| formula | symmetry | functional | D(E_F) [per eV per atom] |
|---|---|---|---|
| InZnPdMg | Pmmm | r2SCAN | 0.29 |
| Ni3Sc2Ge | P63/mmc | r2SCAN | 0.46 |
| Ba3Si4 | Immm | r2SCAN | 0.54 |
| Ti4InC2Bi | P-6m2 | r2SCAN | 0.39 |